First-principles data

CrNi5 (P4/mmm, #123) / DFT (LDA) / density of states N(E) averaged over approximately E_F ± 0.2 eV: 1.619 states/eV per atom / spin polarization around the Fermi energy: -44.40 % / maximum local spin moment: 0.583 μ_B
Ta4Nb4Mo, (110)-oriented film, about 14 Å thick (on the ordered crystal's own axes), with Ti for the outermost Nb / DFT-HSE06 / density of states N(E) averaged over approximately E_F ± 0.2 eV: 0.779 states/eV per atom / spin polarization around the Fermi energy: 5.82 % / maximum local spin moment: 1.399 μ_B